Calculated properties

CaGa₆Pd (space group No. 123) by r2SCAN → Fermi-level DOS projected onto Ca 3d orbitals (per eV per Ca atom) 0.22, Fermi-level DOS projected onto Pd 4d orbitals (per eV per Pd atom) 0.11, Fermi-level DOS projected onto Ga 4s orbitals (per eV per Ga atom) 0.055, Fermi-level DOS projected onto Ga 4p orbitals (per eV per Ga atom) 0.23